First-principles data

With DD-RSH-CAM, we obtain for rock-salt strontia a computed widest band gap in the vicinity of the Fermi level of 6.171 eV and a computed energy gap between occupied and unoccupied states of 6.171 eV. Experimentally, SrO (Fm-3m) has a band gap of 5.8 eV.
Calculations on Sb<sub>Ge</sub> in tetragonal Zr<sub>2</sub>TiGeO<sub>8</sub> in I-4 (1 out of 4) with SCAN+rVV10 yield a computed widest band gap in the vicinity of the Fermi level of 2.577 eV and a computed energy gap between occupied and unoccupied states of 0.508 eV.
Calculations on Se substituting for O (site 3 of 3) in Sr3MoO6 in P21/c (1 in 24) with DFT-HSE06 yield a computed widest band gap in the vicinity of the Fermi level of 3.014 eV and a computed energy gap between occupied and unoccupied states of 3.014 eV.
Calculations on tetragonal rubidium gold carbide RbAuC<sub>2</sub> in P4/mmm with DFT-HSE06 yield a computed widest band gap in the vicinity of the Fermi level of 3.069 eV and a computed energy gap between occupied and unoccupied states of 3.069 eV.